Calculated properties

Calculations on In(CH3)(OH)2 + H2O → In(OH)3 + CH4 (gas-phase protonolysis) with transition-state theory with Eckart tunneling on CCSD(T)//ωB97X-D3(BJ) (remark: the same calculation in ωB97M-V missed its lab check on rates; its basis overbinds saddles with such heavy atoms, so the barrier is probably too low) yield a log₁₀ of the second-order rate constant (cm³ molecule⁻¹ s⁻¹) in the infinite-pressure limit at 100 °C of -24.2, a log₁₀ of the second-order rate constant (cm³ molecule⁻¹ s⁻¹) in the infinite-pressure limit at 200 °C of -22.0, a log₁₀ of the second-order rate constant (cm³ molecule⁻¹ s⁻¹) in the infinite-pressure limit at 300 °C of -20.5 and a log₁₀ of the second-order rate constant (cm³ molecule⁻¹ s⁻¹) in the infinite-pressure limit at 400 °C of -19.4.
With transition-state theory with Eckart tunneling on PBE0-D3(BJ)//ωB97X-D3(BJ), we obtain for the homogeneous gas-phase step Ir(Me-amd)(CO)2 + NH2 ⟶ Ir(CH3NC(CH3)NCH2)(CO)2 + NH3, with Me-amd = N,N'-dimethylacetamidinate (Me-amd: N,N'-dimethylacetamidinate) (remark: not checked against measurements; overstated, as the saddle lies below the reactants) a log₁₀ of the second-order rate constant (cm³ molecule⁻¹ s⁻¹) in the infinite-pressure limit at 100 °C of -11.6, a log₁₀ of the second-order rate constant (cm³ molecule⁻¹ s⁻¹) in the infinite-pressure limit at 200 °C of -12.2, a log₁₀ of the second-order rate constant (cm³ molecule⁻¹ s⁻¹) in the infinite-pressure limit at 300 °C of -12.5 and a log₁₀ of the second-order rate constant (cm³ molecule⁻¹ s⁻¹) in the infinite-pressure limit at 400 °C of -12.8.
With transition-state theory with Eckart tunneling on PBE0-D3(BJ)//ωB97X-D3(BJ), we obtain for the gas-phase protolysis RuCp2 + PH3 → Ru(PH2)Cp + CpH (remark: the same calculation in ωB97M-V missed its lab check on rates; another path may be far faster) a log₁₀ of the second-order rate constant (cm³ molecule⁻¹ s⁻¹) in the infinite-pressure limit at 100 °C of -40.6, a log₁₀ of the second-order rate constant (cm³ molecule⁻¹ s⁻¹) in the infinite-pressure limit at 200 °C of -33.3, a log₁₀ of the second-order rate constant (cm³ molecule⁻¹ s⁻¹) in the infinite-pressure limit at 300 °C of -28.7 and a log₁₀ of the second-order rate constant (cm³ molecule⁻¹ s⁻¹) in the infinite-pressure limit at 400 °C of -25.9.
Calculations on the homogeneous gas-phase step Rh(Me-amd)(CO)2 + CH3 ⟶ Rh(CH3NC(CH3)NCH2)(CO)2 + CH4, with Me-amd = N,N'-dimethylacetamidinate (Me-amd: N,N'-dimethylacetamidinate) with transition-state theory with Eckart tunneling on ωB97M-V//ωB97X-D3(BJ) (remark: not checked against measurements) yield a log₁₀ of the second-order rate constant (cm³ molecule⁻¹ s⁻¹) in the infinite-pressure limit at 100 °C of -17.3, a log₁₀ of the second-order rate constant (cm³ molecule⁻¹ s⁻¹) in the infinite-pressure limit at 200 °C of -16.6, a log₁₀ of the second-order rate constant (cm³ molecule⁻¹ s⁻¹) in the infinite-pressure limit at 300 °C of -16.0 and a log₁₀ of the second-order rate constant (cm³ molecule⁻¹ s⁻¹) in the infinite-pressure limit at 400 °C of -15.5.
Calculations on SnCl3F + HF → SnCl2F2 + HCl (gas-phase protonolysis) with transition-state theory with Eckart tunneling on r²SCAN-D4//ωB97X-D3(BJ) (remark: the same calculation in ωB97M-V missed its lab check on rates) yield a log₁₀ of the second-order rate constant (cm³ molecule⁻¹ s⁻¹) in the infinite-pressure limit at 100 °C of -18.2, a log₁₀ of the second-order rate constant (cm³ molecule⁻¹ s⁻¹) in the infinite-pressure limit at 200 °C of -17.1, a log₁₀ of the second-order rate constant (cm³ molecule⁻¹ s⁻¹) in the infinite-pressure limit at 300 °C of -16.4 and a log₁₀ of the second-order rate constant (cm³ molecule⁻¹ s⁻¹) in the infinite-pressure limit at 400 °C of -15.9.
Calculations on the gas-phase addition MoO2(acac)2 + SiH4 → Mo(SiH3O)(acac)2(OH) (acac: acetylacetonate) with transition-state theory with Eckart tunneling on PBE0-D3(BJ)//ωB97X-D3(BJ) (ωB97X-V for some structures) (remark: not checked against measurements; needs a change of spin, so may be far slower; may be far slower at low pressure; a path in another spin may be far faster) yield a log10 k (k in cm³ molecule⁻¹ s⁻¹, 100 °C, singlet path, high-pressure limit) of -29.1, a log10 k (k in cm³ molecule⁻¹ s⁻¹, 200 °C, singlet path, high-pressure limit) of -26.0, a log10 k (k in cm³ molecule⁻¹ s⁻¹, 300 °C, singlet path, high-pressure limit) of -23.8 and a log10 k (k in cm³ molecule⁻¹ s⁻¹, 400 °C, singlet path, high-pressure limit) of -22.3.
With transition-state theory with Eckart tunneling on PW6B95-D3(BJ)//ωB97X-D3(BJ), we obtain for the gas-phase ligand-exchange reaction Mo(CH3)Cl4 + Al(CH3)3 → Mo(CH3)2Cl3 + Al(CH3)2Cl (remark: not checked against measurements; in ωB97M-V at 300 °C it's limited by collisions, so only an upper bound; overstated, as the saddle lies below the reactants) a log₁₀ of the second-order rate constant (cm³ molecule⁻¹ s⁻¹) in the infinite-pressure limit at 100 °C of -9.5, a log₁₀ of the second-order rate constant (cm³ molecule⁻¹ s⁻¹) in the infinite-pressure limit at 200 °C of -9.5, a log₁₀ of the second-order rate constant (cm³ molecule⁻¹ s⁻¹) in the infinite-pressure limit at 300 °C of -9.7 and a log₁₀ of the second-order rate constant (cm³ molecule⁻¹ s⁻¹) in the infinite-pressure limit at 400 °C of -10.3.
Calculations on the gas-phase ligand-exchange reaction WBr5 + SiH2Cl2 → WBr4Cl + SiH2BrCl with transition-state theory with Eckart tunneling on PBE0-D3(BJ)//ωB97X-D3(BJ) (remark: not checked against measurements; strong spin-orbit coupling is left out) yield a log₁₀ of the second-order rate constant (cm³ molecule⁻¹ s⁻¹) in the infinite-pressure limit at 100 °C of -23.8, a log₁₀ of the second-order rate constant (cm³ molecule⁻¹ s⁻¹) in the infinite-pressure limit at 200 °C of -22.1, a log₁₀ of the second-order rate constant (cm³ molecule⁻¹ s⁻¹) in the infinite-pressure limit at 300 °C of -20.9 and a log₁₀ of the second-order rate constant (cm³ molecule⁻¹ s⁻¹) in the infinite-pressure limit at 400 °C of -20.1.
Calculations on the gas-phase protolysis Hf(CH3O)4 + CH3SH → Hf(CH3O)3(CH3S) + CH3OH with transition-state theory with Eckart tunneling on PW6B95-D3(BJ)//ωB97X-D3(BJ) (remark: the same calculation in ωB97M-V missed its lab check on rates) yield a log₁₀ of the second-order rate constant (cm³ molecule⁻¹ s⁻¹) in the infinite-pressure limit at 100 °C of -17.3, a log₁₀ of the second-order rate constant (cm³ molecule⁻¹ s⁻¹) in the infinite-pressure limit at 200 °C of -16.6, a log₁₀ of the second-order rate constant (cm³ molecule⁻¹ s⁻¹) in the infinite-pressure limit at 300 °C of -16.1 and a log₁₀ of the second-order rate constant (cm³ molecule⁻¹ s⁻¹) in the infinite-pressure limit at 400 °C of -15.7.
Calculations on the gas-phase abstraction Ta(CH3O)5 + CH3 → Ta(CH3O)4(HCHO) + CH4 with transition-state theory with Eckart tunneling on ωB97M-V//ωB97X-D3(BJ) (remark: not checked against measurements) yield a log₁₀ of the second-order rate constant (cm³ molecule⁻¹ s⁻¹) in the infinite-pressure limit at 100 °C of -18.7, a log₁₀ of the second-order rate constant (cm³ molecule⁻¹ s⁻¹) in the infinite-pressure limit at 200 °C of -17.8, a log₁₀ of the second-order rate constant (cm³ molecule⁻¹ s⁻¹) in the infinite-pressure limit at 300 °C of -17.1 and a log₁₀ of the second-order rate constant (cm³ molecule⁻¹ s⁻¹) in the infinite-pressure limit at 400 °C of -16.5.
Calculations on the gas-phase reaction RuCp2 + Si(OH)(OSiH3)3 → RuCp(OH) + Si(OSiH3)3(cyclo[CHCHCHCHCH]) (second reactant: a molecular model of a lone silanol; surface modeled: silica) with transition-state theory with Eckart tunneling on ωB97M-V//ωB97X-D3(BJ) (remark: not checked against measurements; another of the model's groups binds in the highest saddle, which may lie too low) yield a log₁₀ of the second-order rate constant (cm³ molecule⁻¹ s⁻¹) in the infinite-pressure limit at 100 °C of -57.7, a log₁₀ of the second-order rate constant (cm³ molecule⁻¹ s⁻¹) in the infinite-pressure limit at 200 °C of -47.4, a log₁₀ of the second-order rate constant (cm³ molecule⁻¹ s⁻¹) in the infinite-pressure limit at 300 °C of -41.7 and a log₁₀ of the second-order rate constant (cm³ molecule⁻¹ s⁻¹) in the infinite-pressure limit at 400 °C of -38.0.
Calculations on the gas-phase abstraction Ru(acac)3 + H → Ru(CH3C(O)CHC(CH2)O)(acac)2 + H2 (acac: acetylacetonate) with transition-state theory with Eckart tunneling on ωB97M-V//ωB97X-D3(BJ) (remark: not checked against measurements) yield a log₁₀ of the second-order rate constant (cm³ molecule⁻¹ s⁻¹) in the infinite-pressure limit at 100 °C of -14.8, a log₁₀ of the second-order rate constant (cm³ molecule⁻¹ s⁻¹) in the infinite-pressure limit at 200 °C of -14.1, a log₁₀ of the second-order rate constant (cm³ molecule⁻¹ s⁻¹) in the infinite-pressure limit at 300 °C of -13.5 and a log₁₀ of the second-order rate constant (cm³ molecule⁻¹ s⁻¹) in the infinite-pressure limit at 400 °C of -13.1.
Calculations on Ta(CH3)2Cl3 + HCl → Ta(CH3)Cl4 + CH4 (gas-phase protonolysis) with transition-state theory with Eckart tunneling on PBE0-D3(BJ)//ωB97X-D3(BJ) (remark: the same calculation in ωB97M-V missed its lab check on rates) yield a log₁₀ of the second-order rate constant (cm³ molecule⁻¹ s⁻¹) in the infinite-pressure limit at 100 °C of -17.2, a log₁₀ of the second-order rate constant (cm³ molecule⁻¹ s⁻¹) in the infinite-pressure limit at 200 °C of -16.4, a log₁₀ of the second-order rate constant (cm³ molecule⁻¹ s⁻¹) in the infinite-pressure limit at 300 °C of -15.9 and a log₁₀ of the second-order rate constant (cm³ molecule⁻¹ s⁻¹) in the infinite-pressure limit at 400 °C of -15.5.
Calculations on the gas-phase protolysis TaHCp2(OH)2 + H2O → TaCp2(OH)3 + H2 with transition-state theory with Eckart tunneling on r²SCAN-D4//ωB97X-D3(BJ) (remark: the same calculation in ωB97M-V missed its lab check on rates) yield a log₁₀ of the second-order rate constant (cm³ molecule⁻¹ s⁻¹) in the infinite-pressure limit at 100 °C of -20.2, a log₁₀ of the second-order rate constant (cm³ molecule⁻¹ s⁻¹) in the infinite-pressure limit at 200 °C of -18.8, a log₁₀ of the second-order rate constant (cm³ molecule⁻¹ s⁻¹) in the infinite-pressure limit at 300 °C of -17.8 and a log₁₀ of the second-order rate constant (cm³ molecule⁻¹ s⁻¹) in the infinite-pressure limit at 400 °C of -17.1.
With transition-state theory with Eckart tunneling on CCSD(T)//ωB97X-D3(BJ), we obtain for Si(CH3)2(NH2)2 + NH3 → Si(CH3)(NH2)3 + CH4 (gas-phase protonolysis) (remark: the same calculation in ωB97M-V missed its lab check on rates) a log₁₀ of the second-order rate constant (cm³ molecule⁻¹ s⁻¹) in the infinite-pressure limit at 100 °C of -39.8, a log₁₀ of the second-order rate constant (cm³ molecule⁻¹ s⁻¹) in the infinite-pressure limit at 200 °C of -34.5, a log₁₀ of the second-order rate constant (cm³ molecule⁻¹ s⁻¹) in the infinite-pressure limit at 300 °C of -31.0 and a log₁₀ of the second-order rate constant (cm³ molecule⁻¹ s⁻¹) in the infinite-pressure limit at 400 °C of -28.4.
Calculations on GeCl2I2 + HI → GeClI3 + HCl (gas-phase protonolysis) with transition-state theory with Eckart tunneling on ωB97M-V//ωB97X-D3(BJ) (remark: this method missed its lab check on rates) yield a log₁₀ of the second-order rate constant (cm³ molecule⁻¹ s⁻¹) in the infinite-pressure limit at 100 °C of -33.7, a log₁₀ of the second-order rate constant (cm³ molecule⁻¹ s⁻¹) in the infinite-pressure limit at 200 °C of -29.5, a log₁₀ of the second-order rate constant (cm³ molecule⁻¹ s⁻¹) in the infinite-pressure limit at 300 °C of -26.7 and a log₁₀ of the second-order rate constant (cm³ molecule⁻¹ s⁻¹) in the infinite-pressure limit at 400 °C of -24.8.